N diffusion along the (11-24)[1-100] symmetric tilt grain boundary in hcp Ru by DFT (PBEsol) (remark: the same calculation in r2SCAN missed its lab check) => solute segregation energy from the preferred site in bulk ruthenium (negative for binding) -1.84 eV
Zn diffusion along the coincidence interface of Ru(0001) with Ti-terminated TiN(111), matched at 16:13 surface cells, rotated by 13.9°, TiN strained by 0.3% and 0.3% by DFT (PBEsol) (remark: the same calculation in r2SCAN missed its lab check; an idealized interface) => solute segregation energy from the preferred site in bulk ruthenium (negative for binding) -0.60 eV